α-WB (I41/amd), (110) surface, 4.4 Å film | PET-OMAD-S (machine-learned potential) | surface energy 2.67 J/m²